Formula  Space group  Theory  Computed band gap [eV]
monoclinic BiSb  P2/m, monoclinic  r2SCAN+rVV10  0.00